amorphous Al0.5Hf0.5O1.27N0.32 on InSb by r2SCAN with hybrid band edges (remark: a learned potential made the glass; this method failed its lab check) -> conduction band offset (Al0.5Hf0.5O1.27N0.32 relative to InSb) 2.997 eV, valence band offset (hole barrier) 2.497 eV
GaN/amorphous Tm0.9Y0.1O1.5 interface by r2SCAN with hybrid band edges (remark: a learned potential made the glass; this method failed a lab check: barrier for electrons; 4f levels left out) -> conduction band offset (Tm0.9Y0.1O1.5 relative to GaN) 1.448 eV
CoAl(110)/Sr-terminated SrHfO3(010) by r2SCAN+rVV10 with HSE06 band edges -> electron injection barrier 2.71 eV
C2/m Ni3Sn4(001) on P4/nmm BaHI(001) by r2SCAN+rVV10 with HSE06 band edges (remark: this method failed a lab check: a barrier's change between two metals on one substrate) -> electron injection barrier 1.33 eV, hole injection barrier 2.16 eV